Simulation summary

Task: estimate the RPBE on rescaled r²SCAN geometries result for an O_i center in tetragonal TiAl3 [I4/mmm] (O2 partial pressure of 1 bar, provided no compound precipitates) (remark: not checked against measurements; beyond the dilute limit, so only a formal value).
Answer: log₁₀ solubility of O (O/host atomic ratio) at 100 °C 19.0, log₁₀ solubility of O (O/host atomic ratio) at 400 °C 8.7 and log₁₀ solubility of O (O/host atomic ratio) at 800 °C 4.0

Task: estimate the RPBE on rescaled r²SCAN geometries result for interstitial O in Ti [P63/mmc] (under 1 bar of O2, if no compound forms) (remark: the same calculation in r2SCAN missed its lab check on heats of solution; beyond the dilute limit, so only a formal value).
Answer: log₁₀ solubility of O (O/host atomic ratio) at 100 °C 63.7, log₁₀ solubility of O (O/host atomic ratio) at 400 °C 33.2 and log₁₀ solubility of O (O/host atomic ratio) at 800 °C 19.1

Task: estimate the PBEsol on rescaled r²SCAN geometries result for an O_i center in cubic AuAl2 [Fm-3m] (O2 partial pressure of 1 bar, provided no compound precipitates) (remark: not checked against measurements; beyond the dilute limit, so only a formal value).
Answer: log₁₀ solubility of O (O/host atomic ratio) at 100 °C 18.4, log₁₀ solubility of O (O/host atomic ratio) at 400 °C 8.6 and log₁₀ solubility of O (O/host atomic ratio) at 800 °C 4.2

Q: What does r²SCAN+rVV10 on rescaled r²SCAN geometries give for interstitial O in Pd [Fm-3m] (under 1 bar of O2, if no compound forms) (remark: the same calculation in r2SCAN missed its lab check on heats of solution; run without spin, though r2SCAN would give the crystal moments)?
A: The log₁₀ solubility of O (O/host atomic ratio) at 100 °C is -11.5, the log₁₀ solubility of O (O/host atomic ratio) at 400 °C is -8.4 and the log₁₀ solubility of O (O/host atomic ratio) at 800 °C is -6.9.